crystal, symmetry, system, theory, remark, result
decomposition step of surface-bound cyclic CCH(O)CH2CH2CHCHCH2CH2 to cyclic CCH(O)CH2CH2CCHCH2CH2 plus adsorbed H on Ir(100), -, -, r2SCAN+rVV10//rev-vdW-DF2, not checked against measurements, ΔrE for separately adsorbed species -0.63 eV
the reaction SiH2I2* → SiHI2* + H* on Si-terminated PtSi(011) (axes b < a < c) precovered with 3.8 CH2CHCH2 per nm², -, 1.58 nm² cell, r2SCAN+rVV10//rev-vdW-DF2, not checked against measurements, ΔrE for separately adsorbed species -0.60 eV
InAl3P4, P-43m, "Mn on Al's site, an ordered alloy", r²SCAN, -, Bader charge of the Mn atom in charge state +1 0.99 e; Bader charge of the Mn atom in charge state 0 1.03 e; Bader charge of the Mn atom in charge state -1 1.02 e
a-InZnO (In:Zn = 1:1), -, "O atom (bonded to 1 In and 3 Zn; 2.57 Å from the defect) at interstitial H (charge -1; as H on metal; nearest metals In at 1.8 Å, In at 1.9 Å, Zn at 2.9 Å, Zn at 3.0 Å and Zn at 3.2 Å)", r²SCAN, such values missed their lab check; a learned potential made the glass; usually not the lowest form at this charge, ¹⁷O quadrupole coupling C_Q (eQV_zz/h) 2.86 MHz; EFG tensor asymmetry 0.74
amorphous In2O3, -, "O atom (bonded to 3 In; 3.61 Å from the defect) at interstitial H (charge -1; as a hydroxyl; nearest metals In at 2.6 Å, In at 2.7 Å, In at 2.8 Å, In at 3.5 Å and In at 3.6 Å)", HSE06 on r2SCAN geometries, "such values missed their lab check; a learned potential made the glass; the structure isn't a minimum in HSE06; it may ionize in a larger cell; metals trap two of the electrons, and in HSE06 such forms are almost never as stable as charge +1; includes a lasting rearrangement of the glass", ¹⁷O quadrupole coupling C_Q (eQV_zz/h) 5.86 MHz
amorphous Ga-Zn oxide (Ga:Zn = 1:1), -, "Ga atom (bonded to 4 O; 3.75 Å from the defect) at an O vacancy holding one H (charge -1; as H on metal; the missing O was bonded to 2 Ga and 1 Zn; nearest metals Zn at 1.7 Å, Ga at 1.7 Å, Ga at 2.1 Å, Zn at 3.4 Å and Ga at 3.5 Å)", r²SCAN, "such values missed their lab check; a learned potential made the glass; metals trap two of the electrons; the sign means little, as η is near 1", C_Q(⁷¹Ga) 21.0 MHz; EFG tensor asymmetry 0.91
HCl attack on an Al(OH)2(H2O)-NHAl(OH)2(H2O) cluster representing AlN with Al–N bond rupture in aqueous medium, -, "microsolvated by 3 additional waters, etchant at 1 mol L⁻¹ with its components already associated, alternative to the lowest-energy path found, new group first adds to the metal", DLPNO-CCSD(T)/CBS//B3LYP-D4 plus ωB97M-V/SMD solvation, "this method missed its lab check; the metal has fewer neighbors than in many solids, so may react far more easily than its film; the metal may hold too few waters; ωB97M-V's barriers on metals are below measured ones; forms with a further bridge, which can be much lower, were left out", "free energy of activation ΔG_act (25 °C, max. rise from reactants or any prior minimum) 64.1 kJ mol⁻¹"
ZnSe, -, "point defect As_Se, 1E20 defects/cc, defect charge -1, free-carrier scattering off", r2SCAN + T-matrix and Boltzmann transport, this method missed its lab check on dopants that give free carriers; the change in the bonds probably reaches beyond the atoms calculated, mean phonon-defect scattering rate τ⁻¹ at 0.5 THz from the mass perturbation VM alone 6.7e-05 ns⁻¹; mean phonon-defect scattering rate τ⁻¹ at 1 THz from the mass perturbation VM alone 0.0014 ns⁻¹; mean phonon-defect scattering rate τ⁻¹ at 1.5 THz from the mass perturbation VM alone 0.011 ns⁻¹; mean phonon-defect scattering rate τ⁻¹ at 2 THz from the mass perturbation VM alone 0.054 ns⁻¹; mean phonon-defect scattering rate τ⁻¹ at 3 THz from the mass perturbation VM alone 0.055 ns⁻¹
"SiH3N(CH3)2/iPr-amd-covered CoSi2(111) (Si-terminated, 1.3 iPr-amd/nm²)", -, "1.49 nm² cell, iPr-amd: N,N'-diisopropylacetamidinate", rev-vdW-DF2, it may split as it lands, "shortest interfacial N–Si bond, adsorbate N to surface Si 2.13 Å; length of the longest C-N bond within the adsorbed species 1.49 Å; N-Si bond length of the adsorbed species 1.81 Å; length of the longest Si-H bond within the adsorbed species 1.50 Å"
gaseous CoCp(OH2), -, name: aqua(cyclopentadienyl)cobalt, r2SCAN-D4//ωB97X-D3(BJ), "not checked against measurements; this method's vertical and adiabatic electronic energies are in an impossible order, so at least one is poor", AEA (anion rearranges) 1.73 eV; vertical electron detachment energy of the rearranged anion 1.38 eV
first intermediate in the aqueous cleavage of the Si-O bond of Si(OH)3-OAs(OH)2 (a cluster model of arsenic-doped oxide) by two HF, -, "3 further explicit waters, etchant at 1 mol/L, its parts already together, associative path; at this point: adduct", ωB97M-V/SMD//B3LYP-D4, -, WBI of the Si–O bond to the leaving group 0.67; IAO atomic charge at the Si centre 1.90 e; intrinsic atomic orbital (IAO) charge of the departing oxygen -0.95 e; Wiberg bond order (WBO) of the new silicon–fluorine bond 0.47
clean Cu(110) single-crystal surface, -, "ordered monolayer of the carboxylic acid C11H5F17O2 (R-COOH → RCOO* + ½ H2, R = 1H,1H,2H,2H-perfluorodecyl), surface density 3.19 molecules per nm², 2 in each cell", r2SCAN+rVV10 on rev-vdW-DF2 geometries, this kind of calculation missed its lab check; such changes were mostly too negative; a thicker slab binds a little more weakly, work function change upon coating 1.26 eV
a regular O atom near the interface of SiO2 on Si0.5Ge0.5(001) strained to Si, -, "0.3 Å into the Si0.5Ge0.5 from interface 1, total charge +1, reaction: H in a bond of the channel → H on the interface's O", HSE, one path at one site in one model; not checked against measurements, energy of reaction (final minus initial state) 0.17 eV
bare NiAl(110), -, "ordered monolayer of the phosphonic acid C4H11O3P (R-PO(OH)2 → RPO3H* + ½ H2, R = butyl), 3.46 molecules per nm², 2 per cell", rev-vdW-DF2, -, gauche defect count of the molecular tails 0 per cell; mean count of surface attachment bonds 2 per molecule; average adsorbate–substrate bond length d(O–Al) 1.90 Å
"first saddle point for oxidation of the Si-Si bond of SiF3-SiH3, a cluster model of silicon, by the HO2⁻ anion in water", -, "3 further explicit waters, etchant at 1 mol/L, multistep oxidation; at this point: Si-O forms and 2 H transfers", B3LYP-D4/C-PCM, -, Si(central)–Si(leaving) bond length 2.327 Å; magnitude of the imaginary frequency ν‡ 135 cm-1; forming Si–O bond distance 2.268 Å; entering group–reaction centre–leaving group angle 84 degrees
reaction of H2O with Cd(OH)(SH)(H2O)2 in water to give H2S and Cd(OH)2(H2O)2, -, "in pure water, 1 M undissociated molecules, continuum solvation only", PBE0-D3(BJ)/SMD//B3LYP-D4, checked against only a few measurements, ΔrG(25 °C) 75.3 kJ mol⁻¹
MeCpPtMe3 adsorbed on clean W(110), -, "coverage 0.88 × 10¹⁴ cm⁻², molecular state", r2SCAN+rVV10, "this method missed its lab check; partly dissociated, with a bond stretched by over 18%; at best metastable, as a reacted form is lower in r2SCAN+rVV10", "adsorption energy, defined as E(adsorbate/surface) − E(surface) − E(free adsorbate) -4.65 eV"
interstitial H in amorphous In-Ta oxide (In:Ta = 5:1), -, mean over 6 sites with 3 In around the hydroxyl's O, HSE, a learned potential made the glass; not checked against measurements, "lowest single-hop barrier, charge +1, proton hopping to another O 0.60 eV"
(0001) face of beta-Si3N4 carrying 6.0 NH2 sites and 6.0 NH sites per nm², -, "band of the antisymmetric C-H stretch of CH3 bonded to N (the lower in wavenumber of 2 such; 2 modes per cell) at the reacting site after the step N-Hf(NH2)(NMe2)2* + NH3 → N-Hf(NH2)2(NMe2)* + HNMe2 (earlier: Hf(NMe2)4 binds at N-H and loses NMe2 as HNMe2, then NH3 replaces the grafted group's NMe2 with NH2, releasing HNMe2), slab model with a cell area of 1.5 nm²", GGA-PBEsol, such values missed their lab check in r2SCAN+rVV10; another conformer than in r2SCAN+rVV10; the product may have lower forms, harmonic band position averaged over modes with intensities as weights 2876 cm-1
a-SiO2 (4.1 OH/nm²), -, "band of the O-H stretch of hydrogen-bonded OH bonded to Si (one mode per cell) at the reacting site before the step O-H* + O-Hf(OMe)3* → (O)2Hf(OMe)2* + MeOH (earlier: Hf(OMe)4 monomer binds at O-H and loses OMe as MeOH), slab model with a cell area of 1.5 nm²", GGA-PBEsol, "such values missed their lab check in r2SCAN+rVV10; one small patch, and a learned potential made the glass", band position (harmonic approximation) 2924 cm-1
Ti diffusion along the Σ5(210)[001] STGB in fcc Rh, -, -, RPBE, the same calculation in r2SCAN missed its lab check, "ΔE_sub of Ti relative to the most stable Ti state there 0.00 eV; relative energy of the substitutional Ti–vacancy pair on Rh sites, referenced to the most stable Ti state there 0.93 eV; ΔE of the Ti interstitial or interstitialcy vs. the most stable Ti configuration there 0.95 eV"
a free-standing (011) film of 4 cation layers cut from polar orthorhombic (Pca21) HfO2, -, "polar axis c, with 1 × (F⁻ added on the positive face and O replaced by F on the negative face) per 37 Å² cell", PBEsol on r2SCAN+rVV10 geometries, not checked against measurements; the bare film is only metastable, "E(modified film + released H2O) − E(bare film + consumed HF), per pair of charges added to the faces -4.109 eV"
HfF4(-111) facet, -, "reaction Hf(OCH3)3* + F* + CH3OH(g) → Hf(OCH3)4* + HF(g) at a top Hf atom (originally bonded to 6 F), in-plane supercell area: 1.78 nm2", r2SCAN+rVV10, not checked against measurements; a state may be metastable, reaction energy ΔE for taking up the ligand 0.45 eV
"tetragonal P42/nmc HfO2 with La and P substituting 9.38% and 9.38% of the cations, respectively", -, "no applied stress, one SQS realization with cell contents Hf26La3P3O64", HSE06 on r2SCAN+rVV10 geometries, "not checked against measurements; the tetragonal cell is distorted, and is tetragonal only on average", computed electronic band gap (counting any defect levels) 5.83 eV